When Pb3CGe2 in Imm2 (at 6 GPa) is calculated with DFT (r2SCAN), the unit-cell parameter a is 4.074 Å, the unit-cell edge length b is 12.39 Å, the c-axis lattice parameter is 5.858 Å, the mass per unit volume is 8.746 g/cm3, the mean nearest-neighbour distance is 2.397 Å and the mean first-shell distance at the Pb site is 2.304 Å.
We ran vdW-DF on scheelite-type zirconium germanate (+2.25% shear strain between [100] and [001]) (remark: doubtful) and found that its CBM effective mass is 1.02 mₑ.
We ran DFT (r2SCAN) on SrY2Cl8 in P4/mmm and found that its CBM effective mass is 1.03 mₑ.
We ran MACE-MPA-0 (machine-learned potential) on NbW8 in I4/mmm (-1.5% biaxial strain in the (001) plane) and found that its cell volume per atom is 16.0 Å³/atom.
When BaCaAg4Ge2S8 in P222 is calculated with vdW-DF2, the cell volume per atom is 25.3 Å³/atom.
When Au5AgSb in P4/mmm (-4.5% biaxial strain in the (100) plane) is calculated with vdW-DF, the density of states N(E) averaged over approximately EF ± 0.2 eV is 0.358 states/eV per atom, the E_strain is 20.45 meV atom⁻¹ and the avg. in-plane stress (+ = tension) is -4.020 GPa.
When KIn3As2Se2 in P-4m2 is calculated with DFT (r2SCAN) (remark: without LO-TO splitting), the ω_max(Γ) is 229 1/cm.
We ran DFT-PBEsol on ScTa2Ga4 in I4/mmm and found that its density of states N(E) averaged over approximately EF ± 0.2 eV is 0.390 states/eV per atom.